1. Te<sub>5</sub>Th<sub>2</sub> (No. 12): r2SCAN+D4 density 7.70 g/cm³, energy above competing phases -10 meV/atom, states at Fermi level 0.18 per eV per atom